Simulation summary

tetragonal BaTiO3 [P4mm], Al on Ti's site, in the growth that favours it most by r²SCAN with HSE06 band edges (remark: By its imaginary polar vibration the perfect crystal would distort at 0 K, and these numbers are for the undistorted form) → formation energy with Fermi level at valence band top (charge +1) 1.00 eV, formation energy with Fermi level at valence band top (charge 0) 1.60 eV
scheelite-type KTcO4 [I41/a], V on Tc's site, in the growth that favours it most by r²SCAN with HSE06 band edges → formation energy with Fermi level at valence band top (charge +1) 0.46 eV, formation energy with Fermi level at valence band top (charge 0) 2.80 eV, formation energy with Fermi level at valence band top (charge -1) 5.90 eV, formation energy with Fermi level at valence band top (charge -2) 10.52 eV
Ba3MgSb2O9 [P63/mmc], W on Sb's site, in the growth that favours it most by r²SCAN with HSE06 band edges → formation energy with Fermi level at valence band top (charge +1) -2.57 eV, formation energy with Fermi level at valence band top (charge 0) 1.52 eV, formation energy with Fermi level at valence band top (charge -1) 5.84 eV
BaWO4 [P21/c], Y on Ba's site, site 4e at 0.5 0.56 0.85, in the growth that favours it most by r²SCAN with HSE06 band edges (remark: further charges may be stable) → formation energy with Fermi level at valence band top (charge +1) -2.77 eV, formation energy with Fermi level at valence band top (charge 0) 1.33 eV
pseudowollastonite-type BaGeO3, Nd_Ba, 8f position, fractional coordinates 0.09, 0.24, 0.5, synthesis conditions most favouring the defect by r²SCAN with HSE06 band edges → formation energy with Fermi level at valence band top (charge +1) -2.93 eV, formation energy with Fermi level at valence band top (charge -1) 6.29 eV
NdCuS2 [P21/c], Mn_Cu, growth conditions giving the lowest defect formation energy by r²SCAN with HSE06 band edges → formation energy with Fermi level at valence band top (charge +1) -0.30 eV, formation energy with Fermi level at valence band top (charge 0) 1.48 eV
ZB InP, Mn_i, growth conditions giving the lowest defect formation energy by r²SCAN+rVV10 with HSE06 band edges (remark: further charges may be stable) → formation energy with Fermi level at valence band top (charge +2) -0.18 eV, formation energy with Fermi level at valence band top (charge +1) 1.18 eV
LiNb3O8 [Cmcm], W_Nb, 8f position, fractional coordinates 0, 0.13, 0.56, synthesis conditions most favouring the defect by r²SCAN with HSE06 band edges (remark: further charges may be stable) → formation energy with Fermi level at valence band top (charge +1) -3.31 eV, formation energy with Fermi level at valence band top (charge 0) 0.24 eV
Zr5Ti7O24 [Pc], Ti_Zr, Wyckoff 2a (0, 0.08, 0), at the chemical potential limit that most favors the defect by r²SCAN with HSE06 band edges (remark: Its formation energy is below zero at every Fermi level, so either the crystal takes up this defect in bulk, or a competing phase that would limit it isn't listed) → formation energy with Fermi level at valence band top (charge 0) -0.42 eV
BiTa7O19 [P-6c2], W_Ta, 2c site (1/3, 2/3, 0), most favorable growth conditions for the defect by r²SCAN with HSE06 band edges → formation energy with Fermi level at valence band top (charge +1) -2.66 eV, formation energy with Fermi level at valence band top (charge 0) 0.81 eV, formation energy with Fermi level at valence band top (charge -1) 4.58 eV, formation energy with Fermi level at valence band top (charge -2) 8.61 eV
monoclinic double perovskite Sr2InNbO6, Ti_Nb, growth conditions giving the lowest defect formation energy by r²SCAN with HSE06 band edges (remark: further charges may be stable) → formation energy with Fermi level at valence band top (charge 0) 1.49 eV, formation energy with Fermi level at valence band top (charge -1) 2.65 eV
w-BN [P63mc], Ge_B, growth conditions giving the lowest defect formation energy by r²SCAN with HSE06 band edges → formation energy with Fermi level at valence band top (charge +1) 1.85 eV
ZnBeTe2 [Pmn21], Mn on Zn's site, in the growth that favours it most by r²SCAN+rVV10 with HSE06 band edges → formation energy with Fermi level at valence band top (charge 0) 0.26 eV
Ba3ZnPtO6 [R-3c], K on Ba's site, in the growth that favours it most by r²SCAN with HSE06 band edges (remark: further charges may be stable) → formation energy with Fermi level at valence band top (charge 0) 0.68 eV
Pb6B10O21 [P-1], Ge_B, Wyckoff position 2i (0.44, 0.57, 0.8), at the chemical potential limit that most favours the defect by r²SCAN with HSE06 band edges → formation energy with Fermi level at valence band top (charge +1) -1.22 eV
ThOSe [P4/nmm], Nb_Th, growth conditions giving the lowest defect formation energy by r²SCAN with HSE06 band edges → formation energy with Fermi level at valence band top (charge +1) 1.74 eV, formation energy with Fermi level at valence band top (charge 0) 2.24 eV, formation energy with Fermi level at valence band top (charge -1) 3.57 eV, formation energy with Fermi level at valence band top (charge -2) 5.77 eV
tetragonal SrHfO3, Al_Hf, growth conditions giving the lowest defect formation energy by r²SCAN with HSE06 band edges (remark: further charges may be stable; The perfect crystal gains by a distortion that a defect or a carrier set off in another calculation, so it is probably unstable at 0 K, and these numbers are for the undistorted form) → formation energy with Fermi level at valence band top (charge 0) 1.59 eV, formation energy with Fermi level at valence band top (charge -1) 2.76 eV
K3P6N11 [P4132], Ba_K, 8c position, (x, y, z) = (0.75, 0.75, 0.75), μ_i fixed by equilibrium with the crystal's decomposition products by r²SCAN with HSE06 band edges → formation energy with Fermi level at valence band top (charge +1) -2.44 eV, formation energy with Fermi level at valence band top (charge -1) 5.35 eV, formation energy with Fermi level at valence band top (charge -2) 11.11 eV, formation energy with Fermi level at valence band top (charge -3) 15.72 eV
spinel Sn3N4 [Fd-3m], Nb on Sn's site, site 8a at 0.12 0.12 0.12, in equilibrium with the phases into which the crystal would decompose by r²SCAN with HSE06 band edges (remark: further charges may be stable) → formation energy with Fermi level at valence band top (charge +1) -1.54 eV, formation energy with Fermi level at valence band top (charge 0) 0.08 eV
AgHg2GaS4 [I-42m], Mn_Ga, growth conditions giving the lowest defect formation energy by r²SCAN with HSE06 band edges (remark: further charges may be stable) → formation energy with Fermi level at valence band top (charge +2) -0.08 eV, formation energy with Fermi level at valence band top (charge +1) 0.06 eV, formation energy with Fermi level at valence band top (charge 0) 0.55 eV, formation energy with Fermi level at valence band top (charge -1) 1.27 eV
V2O3(SeO4)2 [C2/c], Si_V, chemical potential limit: equilibrium with host decomposition phases by r²SCAN with HSE06 band edges → formation energy with Fermi level at valence band top (charge +3) -1.35 eV, formation energy with Fermi level at valence band top (charge +2) -0.86 eV, formation energy with Fermi level at valence band top (charge 0) 2.75 eV, formation energy with Fermi level at valence band top (charge -1) 5.78 eV
Hf7ZrO16 [P-1], Fe_Hf, Wyckoff position 2i (0.33, 0.59, 0.47), at the chemical potential limit that most favours the defect by r²SCAN with HSE06 band edges (remark: further charges may be stable) → formation energy with Fermi level at valence band top (charge +1) 0.82 eV, formation energy with Fermi level at valence band top (charge 0) 1.98 eV, formation energy with Fermi level at valence band top (charge -1) 3.25 eV, formation energy with Fermi level at valence band top (charge -2) 7.04 eV
Li4WO5 [P-1], Nb on W's site, in the growth that favours it most by r²SCAN with HSE06 band edges → formation energy with Fermi level at valence band top (charge 0) 1.23 eV, formation energy with Fermi level at valence band top (charge -1) 2.72 eV
dehydroxylated pyrophyllite (Al2Si4O11) [P-1], Ti on Al's site, in the growth that favours it most by r²SCAN+rVV10 with HSE06 band edges → formation energy with Fermi level at valence band top (charge 0) 0.49 eV
Y3ScO6 [Cmc21], Ni_Sc, growth conditions giving the lowest defect formation energy by r²SCAN with HSE06 band edges → formation energy with Fermi level at valence band top (charge +3) -0.92 eV, formation energy with Fermi level at valence band top (charge +2) -0.86 eV, formation energy with Fermi level at valence band top (charge +1) -0.39 eV
HfZr3O8 [P1], Al_Hf, growth conditions giving the lowest defect formation energy by r²SCAN with HSE06 band edges → formation energy with Fermi level at valence band top (charge +1) 1.33 eV, formation energy with Fermi level at valence band top (charge 0) 2.64 eV, formation energy with Fermi level at valence band top (charge -1) 3.75 eV
Ca2LaNbO6 [R3], Zr on La's site, in the growth that favours it most by r²SCAN with HSE06 band edges (remark: further charges may be stable) → formation energy with Fermi level at valence band top (charge 0) 0.88 eV
Ba2HfO4 [I4/mmm], La_Ba, growth conditions giving the lowest defect formation energy by r²SCAN with HSE06 band edges (remark: further charges may be stable) → formation energy with Fermi level at valence band top (charge +1) -3.31 eV
Ca5MgTe6 [C2/m], Mn_Mg, growth conditions giving the lowest defect formation energy by r²SCAN+rVV10 with HSE06 band edges → formation energy with Fermi level at valence band top (charge +2) 0.69 eV, formation energy with Fermi level at valence band top (charge +1) 0.27 eV, formation energy with Fermi level at valence band top (charge 0) 0.20 eV
HfS2 [R-3m], Gd on Hf's site, in the growth that favours it most by r²SCAN+rVV10 with HSE06 band edges → formation energy with Fermi level at valence band top (charge 0) 2.06 eV, formation energy with Fermi level at valence band top (charge -1) 2.09 eV
Pb2ZrTiO6 [P4mm], Ti_Zr, growth conditions giving the lowest defect formation energy by r²SCAN with HSE06 band edges → formation energy with Fermi level at valence band top (charge 0) -0.03 eV
BiSb3O9 [P21/m], Si_Sb, 4f (0.47, 0.01, 0.7), μ_i fixed by equilibrium with the decomposition products by r²SCAN with HSE06 band edges → formation energy with Fermi level at valence band top (charge +2) 1.69 eV